DFT results

Si(100)-(2×1), with one H on each dimer atom, reaction Si-H* + Ru(dmpd)2 → Si-Ru(dmpd)* + Hdmpd (with further changes of bonds; Ru(dmpd)2 = bis(2,4-dimethylpentadienyl)ruthenium), 1.18 nm² cell
functional: HSE06-D3(BJ)//r²SCAN+rVV10 with a ωB97M-V cluster correction
remark: r2SCAN+rVV10 missed its lab check on barriers; a lower path may exist; crowded by its periodic images; the saddle may be that of another motion
transition-state energy (relative to the separated reactants): 1.01 eV

clean Cu(110), reaction MoCl5 → MoCl5* (between the inhibitors) at a full inhibitor layer of aniline (bound by aniline → C6H6N* + ½ H2; 3.7 per nm²), 1.08 nm² surface unit cell, gas-phase pressure of 10 Pa
functional: transition-state theory on optB88-vdW//r²SCAN+rVV10
remark: not checked against measurements; each molecule is taken to wait as the bound ion; from a constrained structure, not a true saddle; the adsorbed precursor is ionized, so this holds only at about one per cell; the top may be a constrained point on the way into the layer; with estimated vibrations
Arrhenius activation energy of the reaction from the adsorbed state (400 °C): 0.44 eV
log10 of the rate constant of the reaction from the adsorbed state in s⁻¹ (400 °C): 8.9
log10 of the forward rate per site in s⁻¹, ignoring the reverse reaction (400 °C): 4.1